{"compound": "SrRh6SbAs3", "space_group": "P-6m2", "method": "r2SCAN", "shortest Rh–As bond length [Å]": 2.47, "shortest Rh–Sb bond length [Å]": 2.61, "shortest Sr–As bond length [Å]": 3.11}
{"compound": "Cu₂BiO₄", "space_group": "Fddd, orthorhombic", "method": "r²SCAN+U", "shortest Cu–O bond length [Å]": 1.94, "shortest Bi–O bond length [Å]": 2.23}
{"compound": "LaPtSb", "space_group": "P3m1", "method": "r²SCAN+rVV10", "shortest Pt–Sb bond length [Å]": 2.64, "shortest La–Pt bond length [Å]": 3.27}
{"compound": "Cr₆CaGe₆", "space_group": "Amm2, orthorhombic", "method": "r2SCAN", "nearest-neighbour Ge–Ge distance [Å]": 2.53, "shortest Cr–Ge bond length [Å]": 2.56, "nearest-neighbour Cr–Cr distance [Å]": 2.58, "shortest Ca–Ge bond length [Å]": 2.87}
{"compound": "GaCu₃La₂", "space_group": "Fmmm, orthorhombic", "method": "r2SCAN", "shortest Cu–Ga bond length [Å]": 2.48, "nearest-neighbour Cu–Cu distance [Å]": 2.50, "shortest La–Cu bond length [Å]": 3.14}
{"compound": "Mg₃Ge₂O₉H₄", "space_group": "P31m, trigonal", "method": "r²SCAN+rVV10", "shortest O–H bond length [Å]": 0.96, "shortest Ge–O bond length [Å]": 1.71, "shortest Mg–O bond length [Å]": 2.03}
{"compound": "Er3NiAl3Ge2", "space_group": "P-62m", "method": "r2SCAN", "shortest Ni–Al bond length [Å]": 2.59, "shortest Al–Ge bond length [Å]": 2.72, "shortest Er–Ni bond length [Å]": 2.76}
{"compound": "La2AgBi", "space_group": "P4/mmm", "method": "r²SCAN+rVV10", "shortest La–Ag bond length [Å]": 3.39, "shortest La–Bi bond length [Å]": 3.39}
{"compound": "CrPS4", "space_group": "P-1", "method": "r²SCAN+rVV10", "shortest P–S bond length [Å]": 2.00, "shortest Cr–S bond length [Å]": 2.42}
{"compound": "AlSr₂Si₃", "space_group": "Imm2, orthorhombic", "method": "r2SCAN", "nearest-neighbour Si–Si distance [Å]": 2.35, "shortest Al–Si bond length [Å]": 2.45, "shortest Sr–Si bond length [Å]": 3.19}
{"compound": "BaFeZnGa2", "space_group": "P4/mmm", "method": "r2SCAN", "shortest Fe–Ga bond length [Å]": 2.36, "shortest Fe–Zn bond length [Å]": 2.44, "shortest Ba–Zn bond length [Å]": 3.33}
{"compound": "Nb₂CrCa₂O₈", "space_group": "P-1, triclinic", "method": "r²SCAN+U", "shortest Nb–O bond length [Å]": 1.83, "shortest Cr–O bond length [Å]": 2.00, "shortest Ca–O bond length [Å]": 2.23}
{"compound": "MnZnF₄", "space_group": "C2/c, monoclinic", "method": "r²SCAN+U", "shortest Zn–F bond length [Å]": 1.96, "shortest Mn–F bond length [Å]": 2.09}
{"compound": "Pd₂CoTe₆", "space_group": "P-31m, trigonal", "method": "r²SCAN+rVV10", "shortest Co–Te bond length [Å]": 2.55, "shortest Pd–Te bond length [Å]": 2.70}
{"compound": "SnMnTlCl₅", "space_group": "C2/c, monoclinic", "method": "r²SCAN+U+rVV10", "shortest Mn–Cl bond length [Å]": 2.37, "shortest Sn–Cl bond length [Å]": 2.73, "shortest Tl–Cl bond length [Å]": 3.05}
{"compound": "Sn₂InGeTe₄", "space_group": "P2/m, monoclinic", "method": "r²SCAN+rVV10", "shortest Ge–Te bond length [Å]": 3.03, "shortest In–Te bond length [Å]": 3.08, "shortest Sn–Te bond length [Å]": 3.11}
{"compound": "LiEu2(CN2)Br3", "space_group": "Fd-3m", "method": "r2SCAN", "shortest C–N bond length [Å]": 1.23, "shortest Eu–N bond length [Å]": 2.55, "shortest Li–Br bond length [Å]": 2.77}
{"compound": "NbRbCsCl₆", "space_group": "P-31c, trigonal", "method": "r²SCAN+rVV10", "shortest Nb–Cl bond length [Å]": 2.43, "shortest Rb–Cl bond length [Å]": 3.31, "shortest Cs–Cl bond length [Å]": 3.39}
{"compound": "ScNaTe₄", "space_group": "P4/nbm, tetragonal", "method": "r²SCAN+rVV10", "nearest-neighbour Te–Te distance [Å]": 2.80, "shortest Sc–Te bond length [Å]": 3.08, "shortest Na–Te bond length [Å]": 3.33}
{"compound": "NbW6Mo", "space_group": "Cmmm", "method": "r2SCAN", "shortest Nb–W bond length [Å]": 2.75, "shortest W–Mo bond length [Å]": 2.75, "nearest-neighbour W–W distance [Å]": 2.75}
{"compound": "Ti₂ScBiBa₂O₉", "space_group": "Cmmm, orthorhombic", "method": "r2SCAN", "shortest Ti–O bond length [Å]": 1.92, "shortest Sc–O bond length [Å]": 2.00, "shortest Bi–O bond length [Å]": 2.75, "shortest Ba–O bond length [Å]": 2.82}
{"compound": "Ca₃Si₂As₄", "space_group": "P2₁/c, monoclinic", "method": "r2SCAN", "shortest Si–As bond length [Å]": 2.33, "shortest Ca–As bond length [Å]": 2.95}
{"compound": "In₃Au₂Pd", "space_group": "Cmmm, orthorhombic", "method": "r2SCAN", "shortest Pd–In bond length [Å]": 2.74, "shortest Au–In bond length [Å]": 2.83}
{"compound": "Y2BiAs", "space_group": "P63/mmc", "method": "r²SCAN+rVV10", "shortest Y–As bond length [Å]": 2.93, "shortest Y–Bi bond length [Å]": 3.15}